First-principles data

orthorhombic FeTeS (Pmn21) / r²SCAN / atomic volume 17.3 Å³ per atom
orthorhombic Ba2CaBi2 (Ibam) / r2SCAN + SOC / valence-band spin-splitting energy 0.00 meV / valence-band spin-splitting constant 0.00 eV Å / conduction band spin-splitting energy 0.00 meV / spin-splitting strength α in the conduction band 0.00 eV Å
tetragonal Ta2FeNiSn2 (I-42d) / r²SCAN / B0 174 GPa
monoclinic K3CeAc2S6 (C2/m) / r2SCAN+rVV10 / conduction-band effective mass 13.00 mₑ